First-principles data

Task: estimate the r²SCAN+rVV10 result for RbNaTaCl$_{6}$ (P$\bar{3}$1c).
Answer: saturation magnetisation μ_0M_s 0.042 T

Task: estimate the r²SCAN result for Mg2NiIrGe2 (Ibam).
Answer: magnesium electric field gradient (V$_{zz}$) -1.47 ×10²¹ V/m², EFG asymmetry (Mg) 0.09, absolute value of eQV_zz/h at the magnesium nucleus 7.10 MHz, highest zero-field quadrupole resonance frequency of the Mg nuclei 2.13 MHz, nickel electric field gradient (V$_{zz}$) -1.40 ×10²¹ V/m² and EFG asymmetry (Ni) 0.86

Task: estimate the r²SCAN+rVV10 result for C$_{11}$H$_{9}$N$_{3}$O$_{2}$S (P2$_{1}$).
Answer: C 2p orbital occupancy per atom 2.7, occupied C 2p band centre relative to the VBM -5.51 eV, H 1s orbital occupancy per atom 0.6, occupied H 1s band centre relative to the VBM -6.90 eV, O 2p orbital occupancy per atom 4.3 and occupied O 2p band centre relative to the VBM -4.87 eV

Task: estimate the r²SCAN result for La$_{2}$Au$_{3}$Sb (Fmmm).
Answer: interband part of Im ε(ω) at a photon energy of 0.5 eV 46, interband part of Im ε(ω) at a photon energy of 0.75 eV 28, interband part of Im ε(ω) at a photon energy of 1 eV 20, interband part of Im ε(ω) at a photon energy of 1.25 eV 16, interband part of Im ε(ω) at a photon energy of 1.5 eV 24 and interband part of Im ε(ω) at a photon energy of 2 eV 17

Task: estimate the r²SCAN result for AuIn$_{3}$Ga$_{3}$Ge$_{2}$ (P$\bar{6}$2m).
Answer: interband part of Im ε(ω) at a photon energy of 0.5 eV 188, interband part of Im ε(ω) at a photon energy of 0.75 eV 113, interband part of Im ε(ω) at a photon energy of 1 eV 79, interband part of Im ε(ω) at a photon energy of 1.25 eV 76, interband part of Im ε(ω) at a photon energy of 1.5 eV 58 and interband part of Im ε(ω) at a photon energy of 2 eV 33

Q: What does r²SCAN+U give for La$_{2}$ZnCrO$_{6}$ (P$\bar{1}$)?
A: The B$_{0}$ is 171 GPa.

Q: What does r²SCAN+rVV10 give for ZnCeRbS3 (Cmcm)?
A: The density of states effective mass for electrons is 19 mₑ, the N$_{c}$ at room temperature is 2.1e+21 cm^-3, the E(next same-spin CB) − E(lowest CB) is 0.00 eV, the hole density-of-states effective mass is 28 mₑ, the 300 K effective density of valence-band states N$_{V}$ is 3.8e+21 cm^-3 and the spacing between the uppermost valence band and the next one of like spin is 0.00 eV.

Task: estimate the r²SCAN+rVV10 result for LaAgSe$_{2}$ (Pm).
Answer: calculated smallest direct gap 0.97 eV

Q: What does r²SCAN give for Mg4Cu2Ga3 (C2/m)?
A: The orbital-resolved DOS at E$_{F}$ for Cu 3d (eV⁻¹ per Cu atom) is 0.078, the orbital-resolved DOS at E$_{F}$ for Ga 4s (eV⁻¹ per Ga atom) is 0.060 and the orbital-resolved DOS at E$_{F}$ for Ga 4p (eV⁻¹ per Ga atom) is 0.45.

Q: What does r²SCAN give for Ba3PdIn (C2/m)?
A: The logarithmic derivative of the magnetic moment with respect to volume is 0.70 and the bulk modulus (K) is 18.8 GPa.

Task: estimate the r²SCAN + spin-orbit coupling result for LiNbCoAl (F$\bar{4}$3m).
Answer: spin splitting ΔE$_{VB}$ 71 meV and magnitude of the conduction-band spin splitting 0.00 meV

Task: estimate the r²SCAN+rVV10 result for the 121Sb Mössbauer spectrum of MgSbO$_{2}$Br (P2$_{1}$/m).
Answer: isomeric shift of Sb referred to InSb -5.88 mm/s, antimony nuclear quadrupole coupling e²Qq 12.70 mm/s, antimony electric field gradient (V$_{zz}$) -29.0 ×10²¹ V/m² and EFG asymmetry (Sb) 0.21